water attack facilitated by H3PO4(aq) on the SiN_x model cluster Si(NHSiH3)2(NH2)-NHSiH3 with rupture of the Si–N bond (3 further explicit waters, etchant at 1 mol/L, associative path) was studied in ωB97M-V/SMD//B3LYP-D4 (remark: this method missed its lab check), where its electronic energy change on forming the reactant complex from the isolated reactants equals -69.1 kJ/mol, its electronic energy of the first saddle point (Si–O bond formation) measured from the separated reactants equals -48.3 kJ/mol, its ΔE_elec of the first intermediate (adduct) vs. separated reactants equals -65.8 kJ/mol, its second-step (2 H transfers) transition-state electronic energy relative to the reactants at infinite separation equals -46.2 kJ/mol, its Eel(INT2, adduct) − Eel(separated reactants) equals -94.5 kJ/mol and its electronic energy of the silicon–nitrogen bond cleavage transition state (TS3) referenced to the infinitely separated reactants equals -80.3 kJ/mol.